{"compound": "YAt3", "space_group": "Cmcm", "method": "HSE06+D3(BJ)", "volume [Å³/atom]": 36.7}
{"compound": "TlNiF6", "space_group": "R-3", "method": "r2SCAN+rVV10", "net moment [μB/atom]": 0.12}